Crystal	Case	Functional	Remark	Result
amorphous In-Ga-Zn oxide (In:Ga:Zn = 2:3:1)	O atom (bonded to 2 Ga and 1 Zn at 1.87 to 1.94 Å), defect-free, quenched sample 4	LAK on r2SCAN geometries	such values missed their lab check; a learned potential made the glass; the sign means little, as η is near 1	quadrupole coupling C_Q of ¹⁷O 5.19 MHz
amorphous Ga-Zn oxide (Ga:Zn = 1:1)	O atom (bonded to 2 Ga and 1 Zn; to 3 Ga and 1 Zn without the defect; 2.84 Å from the defect) at an O vacancy (charge +2; the missing O was bonded to 2 Ga and 1 Zn; nearest metals Zn at 2.1 Å, Ga at 2.1 Å, Ga at 2.5 Å, Ga at 3.1 Å and Ga at 3.7 Å)	LAK on r2SCAN geometries	such values missed their lab check; a learned potential made the glass; includes a lasting rearrangement of the glass	quadrupole coupling C_Q of ¹⁷O -3.91 MHz
amorphous Ga-Zn-O with Ga:Zn = 5:1	O atom (bonded to 3 Ga at 1.83 to 1.98 Å) (the lower in coupling of 2 such), pristine, quenched model 7	LAK on r2SCAN geometries	such values missed their lab check; a learned potential made the glass	quadrupole coupling C_Q of ¹⁷O 4.98 MHz
amorphous In-Ga-Zn oxide (In:Ga:Zn = 1:4:1)	O atom (bonded to 2 In and 2 Ga; 3.33 Å from the defect) at an O vacancy holding two H (charge +2; as one H on metal and a hydroxyl; the missing O was bonded to 1 In, 1 Ga and 2 Zn; nearest metals Zn at 1.9 Å, Zn at 2.0 Å, Ga at 2.2 Å, In at 2.4 Å and Ga at 3.5 Å)	HSE06 on r2SCAN geometries	such values missed their lab check; a learned potential made the glass; the structure isn't a minimum in HSE06	quadrupole coupling C_Q of ¹⁷O -2.62 MHz
amorphous In-Zn-O with In:Zn = 1:1	O atom (bonded to 1 In and 2 Zn; 1.90 Å from the defect) at interstitial H (charge +1; as a hydroxyl; nearest metals Zn at 2.3 Å, Zn at 2.3 Å, Zn at 2.6 Å, Zn at 2.9 Å and In at 3.0 Å)	HSE06 on r2SCAN geometries	such values missed their lab check; a learned potential made the glass	quadrupole coupling C_Q of ¹⁷O 4.43 MHz
amorphous In-Ga oxide (In:Ga = 1:5)	O atom (bonded to 3 Ga; 2.87 Å from the defect) at an O vacancy holding one H (charge -1; as H on metal; the missing O was bonded to 1 In and 2 Ga; nearest metals Ga at 1.8 Å, In at 2.1 Å, Ga at 2.1 Å, Ga at 3.4 Å and Ga at 3.6 Å)	LAK on r2SCAN geometries	such values missed their lab check; a learned potential made the glass; metals trap two of the electrons, and in HSE06 such forms are almost never as stable as charge +1	quadrupole coupling C_Q of ¹⁷O 5.24 MHz
amorphous InGaZnO4 generated with a cooling rate of 3 K/ps	O atom (bonded to 2 Ga and 1 Zn; 3.51 Å from the defect) at interstitial H (charge -1; as H on metal; nearest metals In at 1.8 Å, Zn at 2.5 Å, Ga at 2.9 Å, In at 3.1 Å and Ga at 3.1 Å)	HSE06 on r2SCAN geometries	such values missed their lab check; a learned potential made the glass; usually not the lowest form at this charge; includes a lasting rearrangement of the glass	quadrupole coupling C_Q of ¹⁷O 5.59 MHz
amorphous Ga-Zn oxide (Ga:Zn = 2:1)	O atom (bonded to 2 Ga and 1 Zn; 2.91 Å from the defect) at an O vacancy (charge 0; the missing O was bonded to 2 Ga and 1 Zn; nearest metals Ga at 1.5 Å, Ga at 1.6 Å, Zn at 3.3 Å, Ga at 3.3 Å and Ga at 3.5 Å)	r²SCAN	such values missed their lab check; a learned potential made the glass	quadrupole coupling C_Q of ¹⁷O 3.15 MHz; field-gradient asymmetry η 0.15
amorphous 5:1:6 indium-gallium-zinc oxide	O atom (bonded to 2 In and 2 Zn; 2.81 Å from the defect) at an O vacancy holding one H (charge -1; as H on metal; the missing O was bonded to 2 In and 2 Zn; nearest metals Zn at 1.8 Å, In at 1.9 Å, In at 1.9 Å, Zn at 2.5 Å and Zn at 3.1 Å)	r²SCAN	such values missed their lab check; a learned potential made the glass; the structure isn't a minimum in HSE06; metals trap two of the electrons, and in HSE06 such forms are almost never as stable as charge +1	quadrupole coupling C_Q of ¹⁷O 1.72 MHz; field-gradient asymmetry η 0.86
amorphous 1:1:2 indium-gallium-zinc oxide	O atom (bonded to 2 In and 1 Zn; 3.92 Å from the defect) at interstitial H (charge -1; as a hydroxyl; nearest metals Zn at 2.5 Å, Zn at 2.5 Å, Zn at 2.7 Å, Ga at 2.8 Å and In at 3.1 Å)	HSE06 on r2SCAN geometries	such values missed their lab check; a learned potential made the glass; it may ionize in a larger cell; metals trap two of the electrons, and in HSE06 such forms are almost never as stable as charge +1; includes a lasting rearrangement of the glass	quadrupole coupling C_Q of ¹⁷O 3.99 MHz
amorphous Ga-Zn-O with Ga:Zn = 1:2	O atom (bonded to 2 Ga and 1 Zn; 3.83 Å from the defect) at interstitial H (charge +1; as a hydroxyl; nearest metals Ga at 2.4 Å, Zn at 2.5 Å, Zn at 2.5 Å, Zn at 2.7 Å and Zn at 2.7 Å)	LAK on r2SCAN geometries	such values missed their lab check; a learned potential made the glass; includes a lasting rearrangement of the glass	quadrupole coupling C_Q of ¹⁷O 4.67 MHz
amorphous 2:1:3 indium-gallium-zinc oxide	O atom (bonded to 2 In and 1 Ga; 2.96 Å from the defect) at an O vacancy (charge 0; the missing O was bonded to 3 In and 1 Zn; nearest metals In at 1.9 Å, Zn at 2.3 Å, In at 2.4 Å, In at 2.5 Å and Zn at 2.8 Å)	HSE06 on r2SCAN geometries	such values missed their lab check; a learned potential made the glass; it may ionize in a larger cell	quadrupole coupling C_Q of ¹⁷O 4.75 MHz
amorphous In-Ga-Zn oxide (In:Ga:Zn = 1:1:4)	O atom (bonded to 1 In, 1 Ga and 1 Zn; 2.97 Å from the defect) at an O vacancy (charge +2; the missing O was bonded to 1 In, 1 Ga and 2 Zn; nearest metals Zn at 2.6 Å, In at 2.6 Å, Ga at 2.7 Å, Zn at 2.8 Å and Ga at 3.2 Å)	LAK on r2SCAN geometries	such values missed their lab check; a learned potential made the glass	quadrupole coupling C_Q of ¹⁷O 4.18 MHz
amorphous In-Zn-O with In:Zn = 5:1	O atom (bonded to 2 In and 1 Zn at 1.90 to 2.22 Å), pristine, quenched model 6	r2SCAN with semicore states	such values missed their lab check; a learned potential made the glass	quadrupole coupling C_Q of ¹⁷O 4.56 MHz
amorphous In-Ga-O with In:Ga = 1:1	O atom (bonded to 2 In and 2 Ga at 1.93 to 2.39 Å), pristine, quenched model 6	LAK on r2SCAN geometries	such values missed their lab check; a learned potential made the glass	quadrupole coupling C_Q of ¹⁷O -2.85 MHz
amorphous 2:1:2 indium-gallium-zinc oxide	O atom (bonded to 1 In, 1 Ga and 2 Zn at 1.87 to 2.19 Å), pristine, quenched model 7	LAK on r2SCAN geometries	such values missed their lab check; a learned potential made the glass	quadrupole coupling C_Q of ¹⁷O 2.05 MHz
amorphous 1:3:2 indium-gallium-zinc oxide	O atom (bonded to 1 In and 2 Ga at 1.81 to 2.17 Å), pristine, quenched model 6	LAK on r2SCAN geometries	such values missed their lab check; a learned potential made the glass	quadrupole coupling C_Q of ¹⁷O 4.46 MHz
glassy In2O3	O atom (bonded to 5 In; 2.93 Å from the defect) at an O vacancy with one H 2.1 Å away (charge -1; as H on metal; the missing O was bonded to 3 In; the metals nearest to the vacant site are In at 1.6 Å, In at 1.8 Å, In at 2.1 Å, In at 3.6 Å and In at 3.8 Å)	LAK on r2SCAN geometries	such values missed their lab check; a learned potential made the glass; it may ionize in a larger cell; metals trap two of the electrons, and in HSE06 such forms are almost never as stable as charge +1	quadrupole coupling C_Q of ¹⁷O 1.35 MHz
amorphous In-Ga-Zn oxide (In:Ga:Zn = 4:1:1)	O atom (bonded to 4 In; to 3 In without the defect; 3.15 Å from the defect) at an O vacancy (charge +2; the missing O was bonded to 3 In; nearest metals In at 2.3 Å, In at 2.4 Å, In at 2.8 Å, In at 3.6 Å and In at 3.6 Å)	LAK on r2SCAN geometries	such values missed their lab check; a learned potential made the glass; includes a lasting rearrangement of the glass; the sign means little, as η is near 1	quadrupole coupling C_Q of ¹⁷O -2.59 MHz
amorphous 3:1:1 indium-gallium-zinc oxide	O atom (bonded to 2 In and 1 Zn; to 3 In and 1 Zn without the defect; 2.18 Å from the defect) at an O vacancy holding one H (charge +1; as H on metal; the missing O was bonded to 2 In and 2 Zn; nearest metals Zn at 1.9 Å, Zn at 1.9 Å, In at 2.1 Å, In at 2.5 Å and Zn at 3.7 Å)	LAK on r2SCAN geometries	such values missed their lab check; a learned potential made the glass; the sign means little, as η is near 1	quadrupole coupling C_Q of ¹⁷O 3.98 MHz
amorphous In-Zn-O with In:Zn = 2:1	O atom (bonded to 4 In at 2.08 to 2.29 Å), pristine, quenched model 3	r2SCAN with semicore states	such values missed their lab check; a learned potential made the glass	quadrupole coupling C_Q of ¹⁷O 2.63 MHz
amorphous 1:3:6 indium-gallium-zinc oxide	O atom (bonded to 3 Ga; 2.84 Å from the defect) at an O vacancy holding one H (charge +1; as H on metal; the missing O was bonded to 1 Ga and 3 Zn; nearest metals Ga at 1.8 Å, Zn at 2.0 Å, Zn at 2.3 Å, Zn at 2.8 Å and Ga at 3.4 Å)	LAK on r2SCAN geometries	such values missed their lab check; a learned potential made the glass	quadrupole coupling C_Q of ¹⁷O 4.08 MHz
amorphous 5:1:3 indium-gallium-zinc oxide	O atom (bonded to 1 In, 1 Ga and 2 Zn at 1.87 to 2.24 Å), pristine, quenched model 6	r2SCAN with semicore states	such values missed their lab check; a learned potential made the glass	quadrupole coupling C_Q of ¹⁷O -1.96 MHz
amorphous In-Zn-O with In:Zn = 1:3	O atom (bonded to 4 Zn; 2.97 Å from the defect) at an O vacancy (charge +2; the missing O was bonded to 1 In and 3 Zn; nearest metals Zn at 2.2 Å, Zn at 2.4 Å, Zn at 2.4 Å, In at 2.6 Å and Zn at 3.1 Å)	LAK on r2SCAN geometries	such values missed their lab check; a learned potential made the glass; the sign means little, as η is near 1	quadrupole coupling C_Q of ¹⁷O -1.27 MHz